We ran r²SCAN on the Ca-Ag compound Ca2Ag17 (R-3m, No. 166) and found that its G is 24 GPa and its E is 65 GPa.